crystal, symmetry, functional, result
CrTiO4, P21/c, r2SCAN+U, elastic constant C44 157 GPa; elastic constant C55 106 GPa; elastic constant C66 206 GPa; elastic constant C15 36.4 GPa; elastic constant C25 -16.8 GPa; elastic constant C35 21.4 GPa
Sn3Te3Se, "P21/m, No. 11", r2SCAN+rVV10, elastic constant C44 13.9 GPa; elastic constant C55 12.6 GPa; elastic constant C66 31.8 GPa; elastic constant C15 3.5 GPa; elastic constant C25 3.2 GPa; elastic constant C35 2.2 GPa
Ag2GeO3, "Cmc21, No. 36", r2SCAN, elastic constant C44 41.9 GPa; elastic constant C55 16.2 GPa; elastic constant C66 11.3 GPa
Ti2FeAs, "P21/m, No. 11", r2SCAN, elastic constant C44 111 GPa; elastic constant C55 64.5 GPa; elastic constant C66 99.7 GPa; elastic constant C15 -18.2 GPa; elastic constant C25 16.2 GPa; elastic constant C35 -17.5 GPa